Computed values

formula; space group; system; functional; remark; isotropic aggregate V_P [km/s]; transverse elastic wave velocity in the polycrystal [km/s]; Debye temperature from elastic constants [K]
Y2CoPt; No. 123; on the lattice of Y2CoNi; DFT-r2SCAN; -; 4.590; 2.470; 306.0
TaRuNi4; No. 216; -; SevenNet-0 (machine-learned potential); -; 5.213; 2.412; 350.7
Ti4Nb4W4CoCu3; No. 215; -; MACE-MPA-0 (machine-learned potential); -; 5.052; 2.415; 323.8
FeNbF6; No. 225; -; PET-OMat-S (machine-learned potential); -; 5.670; 2.678; 348.3
CaLaY2Te4; Imma; Imma order with 62% unlike pairs; DFT-PBEsol; -; 4.031; 2.196; 234.9
B2 PuTe; -; -; SevenNet-l3i5 (machine-learned potential); -; 2.853; 1.274; 141.7
Sc3Sn; No. 221; -; SevenNet-0 (machine-learned potential); -; 4.339; 1.669; 198.0
TaNi2; No. 227; -; EAM (force field); -; 4.513; 2.326; 332.9
Pd7Hg; No. 225; -; DFT-r2SCAN; -; 4.263; 1.852; 249.2
Mn3Pd4; C2/m; -; DFT-PBEsol; not the ground state; 4.767; 2.357; 323.1
ordered Zn0.25Hg0.75Te; No. 215; -; MACE-MPA-0 (machine-learned potential); -; 2.845; 1.464; 149.0
B6As5Sb; No. 6; -; GFN1-xTB (tight binding); -; 7.366; 4.568; 628.6